DFT results

According to CHGNet 0.3.0 (machine-learned potential), rock-salt CsCl (uniaxially strained by -1% along [111]) has an energy relative to the unstrained cell of 0.155 meV/atom and a uniaxial stress, positive in tension of -0.106 GPa. At the MACE-MPA-0+D3(BJ) (machine-learned potential) level, the magnesium zirconium tin oxide Mg₄ZrSnO₈ in #10 shows a shear modulus (Hill average) of 79.29 GPa, a Young's modulus (Hill average) of 200.6 GPa, a Poisson's ratio (Hill average) of 0.265, a longitudinal speed of sound in a polycrystal of 7.431 km/s, a transverse speed of sound in a polycrystal of 4.202 km/s and an elastic Debye temperature of 616.5 K. According to r²SCAN, the lanthanum manganese iron oxide La₂MnFeO₆ in #123 (under 5 GPa) (remark: doubtful) has a net moment of 0.70 μB per atom. At the PBE level, the tantalum ruthenium oxide TaRuO₄ in #65 (at the lattice parameters of TaNbO₄) shows a density of states within about 0.2 eV of the Fermi level of 0.579 states/eV per atom.